Simulation summary

Q: What does MACE-MPA-0 (machine-learned potential) give for Cs2Rh2Se3S (space group Cm)?
A: The polycrystalline shear wave velocity is 2.022 km/s and the Debye temperature derived from elastic moduli is 228.5 K.

Task: estimate the r²SCAN result for Sr3Au2Pb4 (space group C2/m).
Answer: polycrystalline shear wave velocity 1.453 km/s and Debye temperature derived from elastic moduli 154.5 K